Ga for Si in the film (site 5, with 7 Ti and 1 Si as neighbours) at a contact of amorphous Ti0.50Si0.50 on Si, sample 9 / r2SCAN (VASP, relaxed) / E_seg relative to the bulk: -0.589 eV / n-SBH change: 0.00384 eV / ΔV (doped − undoped): 1.68 Å^3
substitutional P on the Si site (site 2, 5 Ti and 2 Ge neighbors) in the amorphous Ti0.62(Si,Ge)0.38 contact film on Si0.5Ge0.5 (sample 1) / PET-MAD (a learned potential, unrelaxed) / E_seg relative to the bulk: -0.992 eV
S for Ge in plane 4 (site 5, with 1 Ge and 3 Si as neighbours) at a contact of amorphous Ti0.50(Si,Ge)0.50 on Si0.5Ge0.5, wide sample 3 / r2SCAN (VASP, relaxed) / E_seg relative to the bulk: -1.30 eV / n-SBH change: -0.329 eV / ΔV (doped − undoped): -10.4 Å^3
a-Ti0.50Si0.50/Si interface model 10 with B_Si in plane 3 (site 2, 4 Si in the first shell) / HSE06 + spin-orbit coupling / E_seg relative to the bulk: -0.596 eV / n-SBH change: 0.691 eV